H-decorated S_Si near the interface of a HfO2/SiO2 stack on Si0.75Ge0.25(001) strained to the Si lattice, depth 2.5 Å in Si0.75Ge0.25 from interface 1, upper Si0.75Ge0.25(001)/SiO2 interface / DFT-HSE06 (remark: one site in one model; includes a wider rearrangement of the stack; this method missed its lab check) / defect transition level (0/-1) above EV of Si0.75Ge0.25: 0.88 eV